formula	space group	case	measured	method	result
cubic barium metatitanate	Pm-3m	-	refractive index = 2.4 (cubic perovskite, single crystal); BaTiO3 (P4mm): electronic permittivity = 5.76 (square of refractive index); BaTiO3 (tetragonal, P4mm): size of the birefringence = 0.055 (single crystal, 298 K, negative, n_c - n_a = -0.055)	GGA-PBEsol	average electronic part of the relative permittivity 6.793; orientationally averaged refractive index in the long-wavelength limit 2.606; birefringence (ne − no) 0.000
SnMgO2	Aem2	-	-	LDA	me* 0.37 mₑ
TiSn2S6	C2/m	free-standing 2D crystal, 2-layer	-	LDA	energy of cleavage 0.2 J/m²
Bi3Sb3Se4Te5	P1	As on the Se site (AsSe) (next to 3 Bi), 1 out of 8	-	r²SCAN+D3(BJ)	calculated width of the largest electronic gap close to EF 0.367 eV; calculated highest occupied to lowest unoccupied eigenvalue gap 0.000 eV